MgAl2S2Se2 (P1); TASK (remark: doubtful); direction-averaged hole mass mh (harmonic mean) 1.780 m₀
RbK3In4Sb4H4 (R3m, no. 160); r²SCAN (remark: doubtful); direction-averaged hole mass mh (harmonic mean) 0.213 m₀
MoO2Cl2 (Cc, no. 9), 2D form, 2L; HISS (remark: doubtful); direction-averaged hole mass mh (harmonic mean) 4.585 m₀
MgCdSSe (Cm, no. 8); vdW-DF-cx; direction-averaged hole mass mh (harmonic mean) 0.508 m₀